According to GAM, the (110) surface of ZrTi2Ru3 (#123) (4.4 Å thick layer) (remark: doubtful: it includes the strain energy of another functional's geometry) has a surface energy of 2.51 J/m².
At the GGA-PBEsol level, SrRh2SiGe (#67) shows a density of states within about 0.4 eV of the Fermi level of 0.509 states/eV per atom.